Computed values

Task: estimate the r2SCAN+rVV10 with HSE06 band edges result for I4/mmm MoSi2(001) on Ibam Ba2ZnBi2(010) (remark: this method failed a lab check: a barrier's change between two metals on one substrate).
Answer: n-SBH 0.17 eV and p-SBH -0.14 eV

Task: estimate the r2SCAN with HSE06 band edges result for a RuZn3/4H-SiC(0001) Schottky junction (remark: this method failed its lab check).
Answer: n-SBH 1.86 eV and p-SBH 1.28 eV

Q: What does r2SCAN+rVV10 with HSE06 band edges give for Pm-3n V3Sb(110) on F-43m AlP(110) (remark: this method failed a lab check: a barrier's change between two metals on one substrate)?
A: The n-SBH is 0.57 eV and the p-SBH is 1.70 eV.

Task: estimate the r2SCAN+rVV10 with HSE06 band edges result for an I4/mcm Mo5Ge3(100)/I4/mmm Ba4As2O(001) stack (remark: this method failed a lab check: a barrier's change between two metals on one substrate).
Answer: n-SBH 0.89 eV and p-SBH 0.24 eV

Q: What does r2SCAN with HSE06 band edges give for HfGe on ZnTe(110) (remark: this method failed its lab check)?
A: The n-SBH is 0.93 eV and the p-SBH is 1.02 eV.

Task: estimate the r2SCAN+rVV10 with HSE06 band edges result for C2/m Nb2Se(001) on R-3m NaLuS2(10-14) (remark: this method failed a lab check: a barrier's change between two metals on one substrate).
Answer: n-SBH 1.11 eV and p-SBH 2.14 eV

Task: estimate the r2SCAN+rVV10 with HSE06 band edges result for a Pm-3m ZrRh3(100)/Pca2_1 Bi2MoO6(110) stack (remark: this method failed a lab check: a barrier's change between two metals on one substrate).
Answer: n-SBH 0.30 eV and p-SBH 2.75 eV

Q: What does r2SCAN with hybrid band edges give for a film of a-Y0.7Ba0.3O1.35 on GaN (remark: a learned potential made the glass; this method failed a lab check: barrier for electrons)?
A: The electron barrier height is 1.398 eV.

Q: What does r2SCAN with HSE06 band edges give for a NbIr/α-Ga2O3(0001) Schottky junction (remark: this method failed its lab check)?
A: The n-SBH is 0.31 eV and the p-SBH is 4.31 eV.

Task: estimate the r2SCAN with HSE06 band edges result for PtGa2 on AlN(000-1) (remark: this method failed its lab check).
Answer: n-SBH 2.67 eV and p-SBH 2.94 eV

Task: estimate the r2SCAN+rVV10 with HSE06 band edges result for a Fd-3m HfW2(110)/Pnnm FeP2(010) stack (remark: this method failed a lab check: a barrier's change between two metals on one substrate).
Answer: n-SBH 0.34 eV and p-SBH 1.27 eV

Task: estimate the r2SCAN with hybrid band edges result for amorphous AlPrO3 on GaN (remark: a learned potential made the glass; this method failed a lab check: barrier for electrons; 4f levels left out).
Answer: electron barrier height 1.931 eV

Q: What does r2SCAN+rVV10 with HSE06 band edges give for a P6_3/mmc Cr2AlC(10-10)/C2/c Ba2ZnO3(010) stack (remark: this method failed a lab check: a barrier's change between two metals on one substrate)?
A: The n-SBH is 1.44 eV and the p-SBH is 3.03 eV.

Task: estimate the r2SCAN with hybrid band edges result for a film of a-Zr0.7Mg0.3O1.7 on GaN (remark: a learned potential made the glass; this method failed a lab check: barrier for electrons).
Answer: electron barrier height 1.399 eV

Q: What does r2SCAN with HSE06 band edges give for a ScNi2Ga/Ge(111) Schottky junction (remark: this method failed its lab check)?
A: The n-SBH is 0.37 eV and the p-SBH is 0.28 eV.

Task: estimate the r2SCAN with hybrid band edges result for a film of a-La0.7Y0.3O1.29N0.14 on 4H-SiC (remark: a learned potential made the glass; this method failed a lab check: barrier for electrons).
Answer: electron barrier height 0.035 eV